Simulation summary

When GeTiN₂O (space group I4mm) is calculated with r2SCAN0+SOC, the theoretical minimum direct energy gap is 3.277 eV.